Simulation summary

r²SCAN+rVV10 gives ScPt3 (100) [Pm-3m] grown on KF (100) [Fm-3m] a minimum distance across the interface d_min of 2.04 Å and an interface dipole Δ of 3.39 eV.
r²SCAN+rVV10 gives P63/mmc Be(0001) on Pa-3 PdSb2(111) a minimum distance across the interface d_min of 2.28 Å.
r²SCAN+rVV10 predicts that V3Sn (110) [Pm-3n] grown on WC (11-20) [P-6m2] has a work per unit area to separate the interface into two free surfaces of 6.26 J m⁻², a minimum distance across the interface d_min of 1.92 Å and a work function of V3Sn minus that of WC of -0.824 eV.
r²SCAN+rVV10 with HSE06 band edges gives an Au2O3 (010) [Fdd2]/OsP2 (010) [Pnnm] junction, coincidence cell 2 a valence band offset ΔEv (positive if lower in OsP2) of 0.309 eV and a conduction band offset ΔEc (positive if lower in OsP2) of 1.43 eV.
r²SCAN+rVV10 with HSE06 band edges predicts that a BiOBr (001) [P4/nmm]/Cu2ZnSnS4 (001) [I-4] junction, coincidence cell 2 has a valence band offset ΔEv (positive if lower in Cu2ZnSnS4) of -2.66 eV and a conduction band offset ΔEc (positive if lower in Cu2ZnSnS4) of -1.20 eV.
r²SCAN+rVV10 with HSE06 band edges predicts that P42/nmc ZrO2(100) on Ia-3 Lu2O3(110) has a valence band offset ΔEv (positive if lower in Lu2O3) of -0.174 eV and a conduction band offset ΔEc (positive if lower in Lu2O3) of -0.198 eV.
DFT (r2SCAN) gives B2 YRh [Pm-3m] a total magnetic moment per atom of 0.0 μB/atom.
r²SCAN+rVV10 gives CaZrO3 (010) [Pnma] grown on BaSnO3 (100) [Pm-3m] a work per unit area to separate the interface into two free surfaces of 2.83 J m⁻², a minimum distance across the interface d_min of 2.01 Å and an interface dipole Δ of -0.345 eV.
r²SCAN+rVV10 gives MnGa (001) [P4/mmm] grown on TaN (100) [Fm-3m] a work per unit area to separate the interface into two free surfaces of 2.70 J m⁻² and a minimum distance across the interface d_min of 1.98 Å.
DFT (r2SCAN) gives the InAlP2 (001)/Li interface an interfacial energy of -2.48 J m⁻².
DFT (r2SCAN) gives Fe5Ni [No. 164] an incompressibility of 183 GPa.
HSE06 with r²SCAN's spin-orbit shift predicts that MoSe2 on PdSe2 has a calculated bandgap of PdSe2 of 2.25 eV and a calculated bandgap of MoSe2 of 1.79 eV.